Calculated properties

[PBE] triclinic Tm₂YScO₆ (#2) (remark: 4f moments left out): net moment = 0.00 μB/atom
[PBE] monoclinic BaBiBS₄ (#12): net moment = 0.00 μB/atom
[r2SCAN] hexagonal LaFeNi₃Cu (#187): net moment = 0.62 μB/atom
[r2SCAN+D4] As2O3 (P2/c): net moment = 0.00 μB/atom
[r2SCAN] monoclinic Cs₃RhF₆ (#12): net moment = 0.00 μB/atom
[r2SCANh] Sr3V2O8 (R-3m): net moment = 0.00 μB/atom
[r2SCAN] rhombohedral U₃P₃S (#161): net moment = 1.00 μB/atom
[r2SCAN] hexagonal LiY₃Zn₂Bi₄ (#194): net moment = 0.00 μB/atom
[r2SCAN] tetragonal barium triselenide (BaSe₃) (#113): net moment = 0.00 μB/atom
[r2SCAN] orthorhombic Ba₂ZnP₂ (#72): net moment = 0.00 μB/atom
[PBE] orthorhombic Fe₂ScO₄ (#74): net moment = 0.07 μB/atom
[r2SCAN+U] rhombohedral CrWO₃ (#148): net moment = 0.00 μB/atom
[r2SCAN] tetragonal Na₅VO₄(SO₄) (#111): net moment = 0.00 μB/atom
[r2SCAN] cubic LiMnPdSi (#216): net moment = 1.03 μB/atom
[r2SCAN] tetragonal RbKCu₂F₆ (#83): net moment = 0.00 μB/atom
[PBE] orthorhombic CsHoCdTe₃ (#63) (remark: 4f moments left out): net moment = 0.00 μB/atom